Simulation summary

Within r2SCAN+U, FeNbO4 [I-4m2] is found to have an electron DOS mass mde of 1.6 m₀, an effective density of states in the conduction band at 300 K of 5.1e+19 cm⁻³, a gap to the next-higher conduction band in the same spin channel of 0.96 eV, an effective mass of holes of 2.2 m₀, a hole DOS effective mass of 2.6 m₀ and an effective valence band density of states (300 K) of 1e+20 cm⁻³. Na2BiInSe4 [P2/m] was studied in r2SCAN+rVV10, where its electron DOS mass mde equals 0.26 m₀, its effective density of states in the conduction band at 300 K equals 3.4e+18 cm⁻³, its energy difference between the first and second conduction bands equals 1.00 eV, its effective mass of holes equals 0.78 m₀, its hole DOS effective mass equals 1.7 m₀ and its effective valence band density of states (300 K) equals 5.5e+19 cm⁻³. Rb2CaCu2Cl6 [C2/m] was studied in r2SCAN+rVV10, where its electron DOS mass mde equals 0.51 m₀, its effective density of states in the conduction band at 300 K equals 9.1e+18 cm⁻³, its energy difference between the first and second conduction bands equals 0.88 eV, its effective mass of holes equals 4.5 m₀, its hole DOS effective mass equals 5.6 m₀ and its effective valence band density of states (300 K) equals 3.3e+20 cm⁻³. Ra2MgTeO6 [Fm-3m] was studied in r2SCAN, where its electron DOS mass mde equals 0.34 m₀, its effective density of states in the conduction band at 300 K equals 4.9e+18 cm⁻³, its energy difference between the first and second conduction bands equals 3.67 eV, its effective mass of holes equals 2.5 m₀, its hole DOS effective mass equals 11 m₀ and its effective valence band density of states (300 K) equals 8.7e+20 cm⁻³. Within r2SCAN+rVV10, Rb2Pm2NpS6 [C2/m] is found to have an electron DOS mass mde of 6.4 m₀, an effective density of states in the conduction band at 300 K of 4.1e+20 cm⁻³, a gap to the next-higher conduction band in the same spin channel of 0.00 eV, an effective mass of holes of 6.1 m₀, a hole DOS effective mass of 7.6 m₀ and an effective valence band density of states (300 K) of 5.3e+20 cm⁻³. Within r2SCAN, Na5InO4 [Pbca] is found to have an electron DOS mass mde of 0.38 m₀, an effective density of states in the conduction band at 300 K of 5.9e+18 cm⁻³, an energy difference between the first and second conduction bands of 1.43 eV, an effective mass of holes of 39 m₀, a hole DOS effective mass of 24 m₀ and an effective valence band density of states (300 K) of 2.9e+21 cm⁻³. Within r2SCAN, YVCo2Sb2 [Pmn2_1] is found to have an electron DOS mass mde of 3.9 m₀, an effective density of states in the conduction band at 300 K of 1.9e+20 cm⁻³, an energy difference between the first and second conduction bands of 0.00 eV, an effective mass of holes of 2.6 m₀, a hole DOS effective mass of 5.2 m₀ and an effective valence band density of states (300 K) of 3e+20 cm⁻³. C6H20N2O9Pt [P-1] was studied in r2SCAN+rVV10, where its electron DOS mass mde equals 15 m₀, its effective density of states in the conduction band at 300 K equals 1.5e+21 cm⁻³, its energy difference between the first and second conduction bands equals 0.01 eV, its effective mass of holes equals 42 m₀, its hole DOS effective mass equals 16 m₀ and its effective valence band density of states (300 K) equals 1.6e+21 cm⁻³. Within r2SCAN, BaGe6N8 [Imm2] is found to have an electron DOS mass mde of 1.5 m₀, an effective density of states in the conduction band at 300 K of 4.4e+19 cm⁻³, an energy difference between the first and second conduction bands of 0.24 eV, an effective mass of holes of 1.7 m₀, a hole DOS effective mass of 3.9 m₀ and an effective valence band density of states (300 K) of 1.9e+20 cm⁻³. Within r2SCAN+U+rVV10, KLiFeBr5 [C2/c] is found to have an electron DOS mass mde of 22 m₀, an effective density of states in the conduction band at 300 K of 2.6e+21 cm⁻³, a gap to the next-higher conduction band in the same spin channel of 0.00 eV, an effective mass of holes of 5.0 m₀, a hole DOS effective mass of 4.6 m₀ and an effective valence band density of states (300 K) of 2.5e+20 cm⁻³. BaSn2O3 [C2/c] was studied in r2SCAN, where its electron DOS mass mde equals 2.6 m₀, its effective density of states in the conduction band at 300 K equals 1e+20 cm⁻³, its energy difference between the first and second conduction bands equals 0.80 eV, its effective mass of holes equals 0.76 m₀, its hole DOS effective mass equals 1.9 m₀ and its effective valence band density of states (300 K) equals 6.5e+19 cm⁻³. Within r2SCAN+U, Ba2Cu2VF12 [P-1] is found to have an electron DOS mass mde of 29 m₀, an effective density of states in the conduction band at 300 K of 3.9e+21 cm⁻³, a gap to the next-higher conduction band in the same spin channel of 0.05 eV, an effective mass of holes of 28 m₀, a hole DOS effective mass of 19 m₀ and an effective valence band density of states (300 K) of 2e+21 cm⁻³. Na3Ba2NpSe6 [C2/m] was studied in r2SCAN+rVV10, where its electron DOS mass mde equals 4.3 m₀, its effective density of states in the conduction band at 300 K equals 2.3e+20 cm⁻³, its gap to the next-higher conduction band in the same spin channel equals 0.00 eV, its effective mass of holes equals 6.6 m₀, its hole DOS effective mass equals 6.4 m₀ and its effective valence band density of states (300 K) equals 4e+20 cm⁻³. Within r2SCAN+rVV10, C12H13Br2OP [Cc] is found to have an electron DOS mass mde of 6.5 m₀, an effective density of states in the conduction band at 300 K of 4.2e+20 cm⁻³, an energy difference between the first and second conduction bands of 0.00 eV, an effective mass of holes of 13 m₀, a hole DOS effective mass of 9.9 m₀ and an effective valence band density of states (300 K) of 7.8e+20 cm⁻³. Sr2ScTaO6 [C2/m] was studied in r2SCAN, where its electron DOS mass mde equals 1.1 m₀, its effective density of states in the conduction band at 300 K equals 2.8e+19 cm⁻³, its energy difference between the first and second conduction bands equals 0.06 eV, its effective mass of holes equals 2.3 m₀, its hole DOS effective mass equals 5.3 m₀ and its effective valence band density of states (300 K) equals 3.1e+20 cm⁻³. Cs3ScU2Te6 [C2/m] was studied in r2SCAN+rVV10, where its electron DOS mass mde equals 0.75 m₀, its effective density of states in the conduction band at 300 K equals 1.6e+19 cm⁻³, its gap to the next-higher conduction band in the same spin channel equals 0.21 eV, its spin splitting between the conduction band edges equals 0.24 eV, its effective mass of holes equals 6.6 m₀ and its hole DOS effective mass equals 7.9 m₀. Within r2SCAN+U, Nd2AlVO6 [P2_1/c] is found to have an electron DOS mass mde of 5.0 m₀, an effective density of states in the conduction band at 300 K of 2.8e+20 cm⁻³, a gap to the next-higher conduction band in the same spin channel of 1.10 eV, an effective mass of holes of 14 m₀, a hole DOS effective mass of 9.3 m₀ and an effective valence band density of states (300 K) of 7.1e+20 cm⁻³. Within r2SCAN+rVV10, K2USb2Se6 [C2/m] is found to have an electron DOS mass mde of 13 m₀, an effective density of states in the conduction band at 300 K of 1.2e+21 cm⁻³, a gap to the next-higher conduction band in the same spin channel of 0.28 eV, an effective mass of holes of 2.2 m₀, a hole DOS effective mass of 4.7 m₀ and an effective valence band density of states (300 K) of 2.6e+20 cm⁻³. Within r2SCAN, CaAl2Si2O7(OH)2·H2O [Cmcm] is found to have an electron DOS mass mde of 0.46 m₀, an effective density of states in the conduction band at 300 K of 8e+18 cm⁻³, an energy difference between the first and second conduction bands of 0.80 eV, an effective mass of holes of 2.4 m₀, a hole DOS effective mass of 3.6 m₀ and an effective valence band density of states (300 K) of 1.7e+20 cm⁻³. Bi2CuPaS6 [R3] was studied in r2SCAN+rVV10, where its electron DOS mass mde equals 18 m₀, its effective density of states in the conduction band at 300 K equals 1.9e+21 cm⁻³, its energy difference between the first and second conduction bands equals 0.07 eV, its effective mass of holes equals 2.3 m₀, its hole DOS effective mass equals 7.8 m₀ and its effective valence band density of states (300 K) equals 5.5e+20 cm⁻³. Within r2SCAN+rVV10, FrTlS [Pnma] is found to have an electron DOS mass mde of 0.75 m₀, an effective density of states in the conduction band at 300 K of 1.6e+19 cm⁻³, an energy difference between the first and second conduction bands of 0.00 eV, an effective mass of holes of 3.0 m₀, a hole DOS effective mass of 4.8 m₀ and an effective valence band density of states (300 K) of 2.6e+20 cm⁻³. Within r2SCAN, NaAlP [C2/m] is found to have an electron DOS mass mde of 0.97 m₀, an effective density of states in the conduction band at 300 K of 2.4e+19 cm⁻³, an energy difference between the first and second conduction bands of 0.95 eV, an effective mass of holes of 0.78 m₀, a hole DOS effective mass of 1.3 m₀ and an effective valence band density of states (300 K) of 3.8e+19 cm⁻³. Ba2Pb(AsO4)2 [R-3m] was studied in r2SCAN, where its electron DOS mass mde equals 2.4 m₀, its effective density of states in the conduction band at 300 K equals 9.2e+19 cm⁻³, its energy difference between the first and second conduction bands equals 1.03 eV, its effective mass of holes equals 3.1 m₀, its hole DOS effective mass equals 10 m₀ and its effective valence band density of states (300 K) equals 8.4e+20 cm⁻³. Mg2CdO3 [Cc] was studied in r2SCAN, where its electron DOS mass mde equals 0.32 m₀, its effective density of states in the conduction band at 300 K equals 4.5e+18 cm⁻³, its energy difference between the first and second conduction bands equals 3.98 eV, its effective mass of holes equals 4.9 m₀, its hole DOS effective mass equals 7.5 m₀ and its effective valence band density of states (300 K) equals 5.2e+20 cm⁻³. Rb2KIrCl6 [P-3m1] was studied in r2SCAN+rVV10, where its electron DOS mass mde equals 3.7 m₀, its effective density of states in the conduction band at 300 K equals 1.8e+20 cm⁻³, its energy difference between the first and second conduction bands equals 0.37 eV, its effective mass of holes equals 6.7 m₀, its hole DOS effective mass equals 16 m₀ and its effective valence band density of states (300 K) equals 1.6e+21 cm⁻³. Ca2GdOsO6 [C2/m] was studied in r2SCAN, where its electron DOS mass mde equals 1.9 m₀, its effective density of states in the conduction band at 300 K equals 6.8e+19 cm⁻³, its gap to the next-higher conduction band in the same spin channel equals 0.28 eV, its effective mass of holes equals 3.8 m₀, its hole DOS effective mass equals 4.6 m₀ and its effective valence band density of states (300 K) equals 2.4e+20 cm⁻³. LiBaInO3 [P2_1/m] was studied in r2SCAN, where its electron DOS mass mde equals 0.39 m₀, its effective density of states in the conduction band at 300 K equals 6.2e+18 cm⁻³, its energy difference between the first and second conduction bands equals 0.83 eV, its effective mass of holes equals 3.5 m₀, its hole DOS effective mass equals 11 m₀ and its effective valence band density of states (300 K) equals 8.9e+20 cm⁻³. C8H5F3N2 [P3_2] was studied in r2SCAN+rVV10, where its electron DOS mass mde equals 7.5 m₀, its effective density of states in the conduction band at 300 K equals 5.2e+20 cm⁻³, its energy difference between the first and second conduction bands equals 0.02 eV, its effective mass of holes equals 6.3 m₀, its hole DOS effective mass equals 11 m₀ and its effective valence band density of states (300 K) equals 8.6e+20 cm⁻³. LaSiBO5 [P31] was studied in r2SCAN, where its electron DOS mass mde equals 41 m₀, its effective density of states in the conduction band at 300 K equals 6.5e+21 cm⁻³, its energy difference between the first and second conduction bands equals 0.00 eV, its effective mass of holes equals 2.2 m₀, its hole DOS effective mass equals 9.7 m₀ and its effective valence band density of states (300 K) equals 7.6e+20 cm⁻³. Within r2SCAN, KHf2(PO4)3 [R-3c] is found to have an electron DOS mass mde of 6.3 m₀, an effective density of states in the conduction band at 300 K of 3.9e+20 cm⁻³, an energy difference between the first and second conduction bands of 0.00 eV, an effective mass of holes of 2.4 m₀, a hole DOS effective mass of 2.5 m₀ and an effective valence band density of states (300 K) of 1e+20 cm⁻³. B2SO6 [Ibam] was studied in r2SCAN, where its electron DOS mass mde equals 0.72 m₀, its effective density of states in the conduction band at 300 K equals 1.5e+19 cm⁻³, its energy difference between the first and second conduction bands equals 0.63 eV, its effective mass of holes equals 2.7 m₀, its hole DOS effective mass equals 2.7 m₀ and its effective valence band density of states (300 K) equals 1.1e+20 cm⁻³. Within r2SCAN+rVV10, Zn(NH3)CO3 [Pna21] is found to have an electron DOS mass mde of 0.61 m₀, an effective density of states in the conduction band at 300 K of 1.2e+19 cm⁻³, an energy difference between the first and second conduction bands of 1.51 eV, an effective mass of holes of 4.8 m₀, a hole DOS effective mass of 4.4 m₀ and an effective valence band density of states (300 K) of 2.3e+20 cm⁻³.